First-principles data

Task: estimate the transition-state theory on PBEsol result for a single tungsten adatom on rhodium (111) subjected to 1.5% in-plane biaxial compression (remark: not checked against measurements).
Answer: site-to-site jump frequency per path along the easiest direction at 25 °C 97000 s⁻¹, site-to-site jump frequency per path along the easiest direction at 100 °C 3.1e+06 s⁻¹, site-to-site jump frequency per path along the easiest direction at 250 °C 1.6e+08 s⁻¹ and site-to-site jump frequency per path along the easiest direction at 400 °C 1.4e+09 s⁻¹

Q: What does HSE06 on r2SCAN+rVV10 geometries give for La-doped antipolar orthorhombic Pbca HfO₂ with 6.25% La on the cation sites and 1.56% charge-compensating O vacancies on the O sites (Hf₃₀La₂O₆₃ SQS supercell, one configuration, matched to the polar phase's (001) plane at -1% biaxial strain, own lowest-energy orientation) (remark: not checked against measurements)?
A: The HOMO energy relative to the polar Pca2_1 film, anion-aligned is -0.04 eV and the ΔEC relative to the polar Pca21 film (aligned at the anions) is 0.05 eV.

Q: What does ωB97X-D3(BJ) give for the transition state of the gas-phase protolysis Al(CH3)2Cl + CH3C(O)OH → Al(CH3C(O)O)(CH3)Cl + CH4 (singlet path)?
A: The modulus of the imaginary frequency ω‡ is 1143 cm-1 and the net Hirshfeld charge on the first reactant moiety is -0.06 e.

Q: What does rev-vdW-DF2 give for the dissociation of adsorbed CH₃C(CH)N into adsorbed CH₃CN and CH on Ni/Si-terminated NiSi(010) (lattice parameters b < a < c) (remark: the barrier may be too low, as DFT didn't follow the whole path)?
A: The breaking C–C bond length in the transition state is 2.10 angstrom, the abs(ν_imag) at the TS, rigid slab is 226 cm-1, the q_Bader(ads) at the TS is -2.34 e and the ZPE correction to the forward barrier is -0.08 eV.

Task: estimate the r2SCAN+rVV10 result for the reaction Si-C + CH3OH → Si-OCH3 + H-C of one molecule with one Si-C bond in a-SiOC (9 at.% C, H-free, Si₄₂C₁₀O₆₄ supercell) (one 1.97 Å Si–C bond chosen for a low-energy product, attacked Si bonded to 3 O + 1 C, leaving C bonded to 4 Si, its other bonds at 100°, 110° and 111° to the reacting bond) (remark: this method missed its lab check on reaction energies; the glass is a bond-switching model).
Answer: energy of the product minus that of the free molecule plus the empty glass -2.76 eV

Q: What does TASK give for interstitial O near the monoclinic ZrO₂(001)/amorphous SiO₂ interface (3.6 Å into the monoclinic ZrO2 from interface 1, bonded to 1 O + 3 Zr at charge +2, bonded to 3 Zr at charge -2) (remark: one site in one model; the defect moves or rebonds away from this site; its depth differs with its charge; the same calculation in HSE06 missed its lab check)?
A: The (+2/0) charge transition level above the VBM of monoclinic ZrO₂ is 0.64 eV.

Task: estimate the HSE06 on r2SCAN geometries result for the P63mc phase of GaN incorporating 2.7×10²¹ F atoms per cm³ in place of 6.25% of its N atoms (periodic neutral dopants, r2SCAN lattice of the undoped material, dopant site symmetry m, SOC not included) (remark: not checked against measurements; another form is close in energy, and other methods may prefer it; one dopant per cell can't show mixed charge states).
Answer: number of free carriers each dopant contributes to the host bands 0.00

Q: What does HSE06 give for a vacancy on the O sublattice adjacent to Ge-site Ga in rutile germanium dioxide (space group P4₂/mnm) (charge 0, spin 1/2, about Cs symmetry, nucleus: Ge with 5 O at 1.86 to 1.93 Å, with the most spin) (remark: this charge is never the stable one)?
A: The CQ(⁷³Ge) is -18.8 MHz, the EFG asymmetry parameter η is 0.80, the net unpaired spin inside the atomic Voronoi polyhedron is 0.376 electrons, the integrated s spin density inside the atomic PAW sphere is 0.122 electrons, the net p-electron spin within the atom's projector augmented-wave sphere is 0.092 electrons and the d-projected spin magnetization within the atom's PAW sphere is 0.018 electrons.

Task: estimate the r2SCAN+rVV10 result for the removal of one surface atom as ZrF4(g) on initially clean ZrN(100) after adsorption of 19.1 F atoms per nm² (periodic surface cell, 0.84 nm² in area) (remark: not checked against measurements; a rebuilt layer, which a real surface needn't reach; an upper bound; the slab may be too thin).
Answer: ΔE_removal at the most favorable site found, with any ligands drawn from the surface 3.10 eV

Q: What does HSE06 on r2SCAN geometries give for an O atom (bonded to 2 In, 1 Ga and 1 Zn; 3.59 Å from the defect) at an O vacancy (charge +2; the missing O was bonded to 1 In and 2 Ga; nearest metals In at 1.9 Å, Ga at 2.5 Å, Ga at 2.6 Å, Ga at 3.0 Å and Ga at 3.3 Å) in amorphous In-Ga-Zn oxide (In:Ga:Zn = 2:3:1) (remark: such values missed their lab check; a learned potential made the glass)?
A: The nuclear quadrupole coupling constant C_Q of ¹⁷O is 4.34 MHz.

Task: estimate the r2SCAN-D4//ωB97X-D3(BJ) result for the pre-reaction complex of the gas-phase ligand exchange Pt(CH₃)₂(CO)₂ + AlH₃ → PtH(CH₃)(CO)₂ + AlH₂(CH₃) (singlet state) (remark: not checked against measurements).
Answer: ΔH_298 with respect to the isolated reactants -48.7 kJ mol⁻¹

Task: estimate the r2SCAN result for Cr on Zn's site in MgZn7Se8 (space group F-43m) (an ordered alloy, on the 4b site with 4 Se neighbours at a mean 2.47 Å).
Answer: Bader charge on Cr for defect charge state q = +2 1.28 e, Bader charge on Cr for defect charge state q = +1 1.25 e, Bader charge on Cr for defect charge state q = 0 1.12 e and Bader charge on Cr for defect charge state q = -1 0.81 e

Q: What does r2SCAN + harmonic transition-state theory give for an O vacancy near the interface of amorphous SiO2 on β-Ga2O3(-201) (6.1 Å into the β-Ga2O3 from interface 1, total charge +1, reaction: H in the O vacancy → the vacancy + H on a nearby anion) (remark: one path at one site in one model; only H's modes are counted; no tunnelling; not checked against measurements)?
A: The KIE (kH/kD) of the forward reaction at 125 °C is 1.7, the KIE (kH/kD) of the forward reaction at 400 °C is 1.5, the kH/kD for the reverse reaction at 125 °C is 4.0 and the kH/kD for the reverse reaction at 400 °C is 2.3.

Task: estimate the PBEsol on HSE06 geometries result for a vacancy on the Ga sublattice adjacent to Ga-site Mn in gallium nitride (GaN) (charge -3, spin 2, about Cs symmetry, nucleus: Ga with 4 N at 1.87 to 1.97 Å, 3.14 Å from the atom with the most spin, mean of 2 alike) (remark: may be spin-contaminated; the isotropic part lacks core polarization).
Answer: A_iso(⁶⁹Ga) 44.4 MHz and axial hyperfine coupling constant b of ⁶⁹Ga (with A∥ = a + 2b) 2.04 MHz

Task: estimate the PBEsol with a finer k-mesh on r2SCAN+rVV10 geometries result for t-PbZr₀.₅Ti₀.₅O₃(001) (space group P4mm) between Co-terminated CoAl(001) electrodes in short circuit (16 cation planes thick, ending in (Zr,Ti)O2 below and PbO above, ordered alloy, CsCl-type CoAl strained to fit the film, abrupt single-domain model) (remark: not checked against measurements; an energy is sensitive to spin).
Answer: energy per unit area for upward polarization relative to downward 0.10 J/m2

Q: What does RPBE//r2SCAN+rVV10 give for the ligand transfer F* + SiHCl(CH3)2 → Cl* + SiHF(CH3)2, which hands Cl to a top Sc atom (originally bonded to 5 F) on ScF₃(100) at its fivefold site (periodic surface cell, 1.62 nm² in area) (remark: r2SCAN+rVV10 missed its lab check on barriers; a lower path may exist; a more strongly bound state lies off this path)?
A: The overall activation energy with desorption included, taken as the largest climb from any state to a later one is 0.88 eV.

Task: estimate the RPBE ΔSCF on r2SCAN+rVV10 geometries result for a surface Ta atom (bonded to H and 10 Ta, and to C of the adsorbate; 0.1 Å above the adsorbate-free surface's top heavy atom; one of 4 alike) beside reacted Pt(MeCp)Me3 (split into C8H13Pt (on Ta) and CH3 (on Ta)) on Ta(110) (clean surface) (surface coverage 0.81 nm⁻²) (remark: its lab check passed, but had no case like this; other products may be lower).
Answer: EB(Ta 4f7/2) (EF = 0, calibrated to one experimental line) 21.95 eV and Ta 4f7/2 CLS relative to the substrate component 0.38 eV

Q: What does DLPNO-CCSD(T)/CBS//B3LYP-D4 plus ωB97M-V/SMD solvation give for the oxidation of the silicon–hydrogen bond of SiH₂(OH)-H with H₂O₂ in aqueous medium (3 more waters included explicitly, 1 mol dm⁻³ etchant, oxidation proceeds stepwise) (remark: this method missed its lab check; in ωB97M-V/SMD it lies below a neighboring minimum, so is no barrier from that side)?
A: The ΔG‡(TS1) relative to separated reactants (Si–O formation + 2 H transfers, 25 °C) is 90.5 kJ mol⁻¹.

Q: What does r2SCAN with HSE06 band edges + a polaron self-interaction correction give for Ca on Al's site in YAG (Y3Al5O12) (space group Ia-3d) (on the 16a site with 6 O neighbours at a mean 1.92 Å) (remark: a charge may not be stable; such peaks were too low in GaN; this method missed its lab check on levels)?
A: The luminescence band maximum for radiative capture of an electron by the defect with charge 0 is 3.66 eV.

Task: estimate the harmonic transition-state theory on rev-vdW-DF2 result for H₂* → 2 H* on Ir(211) with 2.2 nm⁻² of preadsorbed hexafluoroacetylacetonate (1.82 nm² cell, hfac: hexafluoroacetylacetonate) (remark: this method missed its lab check on clean surfaces' barriers; any barrier to entering the layer is left out; the saddle is mainly another motion than the bond's breaking).
Answer: base-10 logarithm of the reaction probability per incident gas molecule at 300 °C, if not blocked by the layer 0.0

Q: What does HSE06 on r2SCAN geometries give for an O atom (bonded to 3 Ga at 1.88 to 1.95 Å) in amorphous Ga2O3 (defect-free, quenched sample 6) (remark: such values missed their lab check; a learned potential made the glass)?
A: The nuclear quadrupole coupling constant C_Q of ¹⁷O is 5.82 MHz.

Task: estimate the ωB97M-V/SMD//B3LYP-D4 result for the first transition state in the aqueous cleavage of the Ta-O bond of TaO(OH)2-OTaO(OH)2 (a cluster model of Ta2O5) by oxalic acid (3 further explicit waters, etchant at 1 mol/L, a path on which the metal first binds the new group; at this point: Ta-O forms).
Answer: Ta-O Wiberg bond order (bond to the leaving group) 0.89, charge of the central Ta in Knizia's intrinsic atomic orbital scheme 2.06 e, charge of the departing O atom in the intrinsic atomic orbital basis -0.79 e and Wiberg bond order of the Ta–O bond being formed 0.05

Q: What does PBEsol + Landauer transport give for Mg on the Al site at the Σ11 (113)[11̄0] symmetric tilt GB in L1_2 Al₃Sc (solute concentration per unit boundary area: 0.9 nm⁻²) (remark: the same calculation in r2SCAN missed its lab check on pure metals' clean boundaries; may not be converged)?
A: The added area-specific resistance vs. the undoped boundary is -0.020 fΩ m², the RA is 1.70 fΩ m², the mean electron reflectivity is 49.4 % and the Landauer G/A is 0.2911 ×10¹⁵ S/m².

Q: What does rev-vdW-DF2 give for the band of the symmetric C-H stretch of CH3 bonded to C (6 modes per cell) at the reacting site after the step O-H* + Hf(OiPr)4 → O-Hf(OiPr)3* + iPrOH on α-cristobalite SiO2(101) with 4.9 single silanols per nm² (1.6 nm² cell) (remark: not checked against measurements; the product may have lower forms)?
A: The IIR per cell (E ⊥ surface) is 22 km/mol.